{"formula": "La3RuSn", "sg": "Pm-3m", "case": "under 4 GPa pressure", "xc": "optPBE-vdW", "computed band gap [eV]": 0.00}
{"formula": "BaSe3Ti", "sg": "P63/mmc", "case": "uniaxial [0001] strain of -1%", "xc": "PET-OMAD-S (machine-learned potential)", "energy relative to the unstrained structure [meV atom⁻¹]": 0.646, "applied uniaxial stress (σ > 0 for tension) [GPa]": -0.853}
{"formula": "Lu2ZnPtO6", "sg": "C2/m", "xc": "MS2", "remark": "doubtful: it includes the strain energy of another functional's geometry", "ΔE_f [eV/atom]": -2.13}
{"formula": "RuTi3Zn2", "sg": "P4/mmm", "xc": "r²SCAN+rVV10", "near-Fermi-level density of states (DOS, window half-width ≈ 0.2 eV) [states/eV per atom]": 0.401}
{"formula": "BeO", "sg": "P42/mnm", "case": "+1% biaxial strain in the (001) plane, other dimensions held", "xc": "PET-OMAD-S+D3(BJ) (machine-learned potential)", "energy relative to the unstrained structure [meV atom⁻¹]": 1.989, "average in-plane stress (tensile positive) [GPa]": 4.450}
{"formula": "C2Ga2MnV3", "sg": "P-3m1", "case": "P-3m1-ordered, unlike-pair fraction 0%", "xc": "DFT-PBEsol", "near-Fermi-level density of states (DOS, window half-width ≈ 0.4 eV) [states/eV per atom]": 0.572, "spin polarisation in the vicinity of the Fermi level [%]": -1.57, "maximum site-projected spin moment [μB]": 2.122, "energy per atom referenced to the P3m1 atomic arrangement [meV atom⁻¹]": -9.704}
{"formula": "Na2LiCa6N3Se3", "sg": "C2/m", "case": "+3% biaxial strain in the (100) plane", "xc": "DFT-r2SCAN", "computed smallest direct gap [eV]": 1.162}
{"formula": "Cu2LiSbSe4", "sg": "I-42m", "xc": "r²SCANh", "computed smallest direct gap [eV]": 0.748}
{"formula": "CoNi3TaZr", "sg": "Cm", "case": "Cm-ordered, unlike-pair fraction 33%", "xc": "DFT-PBEsol", "near-Fermi-level density of states (DOS, window half-width ≈ 0.4 eV) [states/eV per atom]": 1.115, "energy per atom referenced to the R3m atomic arrangement [meV atom⁻¹]": -3.819}
{"formula": "CuF2", "sg": "P42/mnm", "xc": "MS-B86bl", "near-Fermi-level density of states (DOS, window half-width ≈ 0.2 eV) [states/eV per atom]": 1.022}
{"formula": "AsCoNi", "sg": "F-43m", "xc": "rSCAN", "computed band gap [eV]": 0.00}
{"formula": "CaHf3O9Pb2", "sg": "Cmmm", "xc": "DFT-r2SCAN", "maximum distance from Hf to its first-shell neighbors [Å]": 2.068}
{"formula": "Mo2NbTe6", "sg": "C2/m", "xc": "DFT-HSE06", "near-Fermi-level density of states (DOS, window half-width ≈ 0.2 eV) [states/eV per atom]": 0.237}
{"formula": "Mg2Pb3S4Se", "sg": "R3m", "xc": "DFT-PBEsol", "calculated density [g cm⁻³]": 6.365, "mean nearest-neighbour (NN) spacing [Å]": 2.796, "lattice parameter a [Å]": 3.984, "c lattice constant [Å]": 49.95, "avg. NN distance at the Mg site (6 neighbors) [Å]": 2.706}
{"formula": "Ni5Pd2Pt", "sg": "Cmmm", "xc": "EAM (force field)", "volume per atom [Å³ per atom]": 12.3}
{"formula": "Ag2BiO6P", "sg": "C2/m", "xc": "DFT-PBEsol", "ΔE_f [eV/atom]": -1.12}